Formula, Symmetry, Method, Shear modulus [GPa], Young's modulus [GPa], Poisson ratio, Density [g/cm³], Hydrostatic bulk modulus [GPa], Universal anisotropy index, measured
C12H24N10O8Zn, "P-1, no. 2", r²SCAN+rVV10, 7.5, 20.4, 0.36, 1.69, 21.5, 4.8, -
Th2S3, "Pnma, no. 62", r²SCAN, 47.9, 124, 0.29, 7.92, 96.6, 0.67, density = 7.87 g/cm³ (orthorhombic)
TaPd5, "Cmmm, no. 65", r²SCAN, 79.8, 211, 0.32, 13, 201, 0.35, -
CaMgAgSn2, I-4m2, r²SCAN, 23.1, 60.3, 0.30, 5.38, 50.9, 0.42, -
TiAl7, "Fm-3m, no. 225", r²SCAN, 34.5, 93.1, 0.35, 3.10, 102, 0.07, -
CaCuAuGe2, "I-4m2, no. 119", r²SCAN, 30.1, 81.0, 0.34, 7.85, 85.1, 0.74, -
NbV3W, "C2/m, no. 12", r²SCAN, 38.0, 106, 0.39, 9.63, 168, 1.6, -
Hf2Ge, P-62m, r²SCAN, 84.9, 212, 0.25, 12.2, 140, 0.19, -
cubic RbMgF3, -, r²SCAN, 49.7, 123, 0.23, 4.14, 76.7, 0.06, -
MgMoRu2, "P4/mmm, no. 123", r²SCAN, 93.0, 239, 0.28, 9.04, 180, 0.23, -
Ru2GaB, Cmcm, r²SCAN, 127, 329, 0.29, 9.93, 264, 0.04, -
EuPb, "P4/mmm, no. 123", r²SCAN, 24.1, 59.9, 0.24, 9.54, 38.6, 0.16, -
SrCuInS3, "P2_1/m, no. 11", r²SCAN, 31.0, 79.0, 0.27, 4.61, 57.5, 0.31, -
SrZnIn, "C2/m, no. 12", r²SCAN, 26.5, 65.4, 0.23, 5.58, 40.7, 0.47, -
Mg2RhO2(BO3), Pbam, r²SCAN, 89.6, 230, 0.28, 4.64, 174, 0.89, -
La3RhAg2In3, "P-62m, no. 189", r²SCAN, 22.1, 59.7, 0.35, 7.93, 66.9, 0.27, -
Ca7Cu17O24, "Pm, no. 6", r²SCAN, 33.9, 87.8, 0.30, 5.07, 61.7, 3.2, -
GdScGe2O7, C2, r²SCAN, 43.5, 118, 0.35, 5.24, 124, 3.2, -
Y2Fe17C3, "R-3m, no. 166", r²SCAN, 81.7, 208, 0.27, 7.03, 153, 0.05, -
TiMnFeGa, "F-43m, no. 216", r²SCAN, 60.8, 154, 0.27, 6.93, 112, 1.9, -
CaAl2Si2, "P-3m1, no. 164", r²SCAN, 47.0, 114, 0.21, 2.37, 65.6, 0.27, -
Ca3Mg7Rh4, "C2/m, no. 12", r²SCAN, 25.5, 67.1, 0.31, 3.99, 59.7, 0.69, -
BaSrZn2Si2, P-3m1, r²SCAN, 38.8, 93.0, 0.20, 4.50, 51.1, 0.28, -
Ta3Mo2Pt, "P4/mmm, no. 123", r²SCAN, 82.1, 222, 0.35, 15.4, 245, 0.53, -
BaLaTi2O5, P4/mmm, r²SCAN+U, 81.1, 207, 0.28, 6.13, 149, 0.21, -
C18H12AuS12, "P-1, no. 2", r²SCAN+rVV10, 11.1, 28.0, 0.26, 2.48, 16.1, 4.6, -
Cu5Zn, "C2/m, no. 12", r²SCAN, 53.1, 143, 0.34, 9.02, 153, 2.1, -
LaMg4Zn, P-62m, r²SCAN, 25.6, 64.2, 0.26, 3.49, 43.7, 1.0, -
BaMg2Al, Cmcm, r²SCAN, 18.8, 46.0, 0.22, 2.88, 26.6, 0.91, -
HoRh2Ge2, I4/mmm, r²SCAN, 70.7, 183, 0.30, 9.95, 149, 0.20, -
Sr5Au2In, "I4/mcm, no. 140", r²SCAN, 12.5, 32.8, 0.31, 5.58, 29.1, 0.38, -
Sc2TaPd9, "P4/mmm, no. 123", r²SCAN, 86.4, 223, 0.29, 11, 178, 0.30, -